formula  system  functional  remark  classical electron trapping barrier from configuration-coordinate potential energy curves, defect charge 0 before capture [eV]  Marcus barrier height for electron trapping at the defect with charge 0 [eV]  Marcus-theory energy barrier to hole capture, initial charge -1 [eV]
alpha-germanium  Bi_Ge–O_i, spin state with total moment 1 μB for defect charge 0 and 0 μB for defect charge -1  HISS  one charge is never the lowest (negative U); the pair isn't bound at some charges; such barriers missed their lab check, and real ones can be far lower  0.00  0.00  0.03